First-principles data

| Crystal | System | Theory | Remark | Isotropic component of the germanium-73 hyperfine tensor [MHz] | ⁷³Ge dipolar hyperfine constant T (A∥ = a_iso + 2T) [MHz] |
|---|---|---|---|---|---|
| diamond-cubic Ge | Cr interstitial defect, at the measured lattice, charge +1, spin 5/2, about Td symmetry, nucleus: Ge with 4 Ge at 2.43 to 2.44 Å, 5.01 Å from the atom with the most spin, mean of 4 alike | HSE06 | the isotropic part lacks core polarization | -2.30 | -0.01 |